Crystal & System & Functional & Remark & Electron affinity χ [eV] \\
\hline
AsScSe$_2$Te & sheet, same cell size and shape as ScSbSe$_2$Te & r²SCAN & doubtful & 5.6 \\
GaInTe$_2$ & sheet & HSE06@PBE & doubtful & 3.8 \\